Compound & Case & Method & Remark & 200 °C forward rate constant per site at unit coverages, log10(k/s⁻¹) & 300 °C forward rate constant per site at unit coverages, log10(k/s⁻¹) & 400 °C forward rate constant per site at unit coverages, log10(k/s⁻¹) \\
\hline
the reaction Rh(hfac)(CO)2* + H* → Rh(CO)2* + Hhfac* on Rh(111) precovered with 7.6 H per nm² & 1.57 nm² cell, Hhfac: hexafluoroacetylacetone (enol), hfac: hexafluoroacetylacetonate & harmonic transition-state theory on rev-vdW-DF2 & this method missed its lab check on clean surfaces' barriers; the barrier may be too low, as DFT didn't follow the whole path; DFT didn't follow the whole path; may be too fast, as any rise to the separated fragments isn't counted & 1.0 & 3.2 & 4.8 \\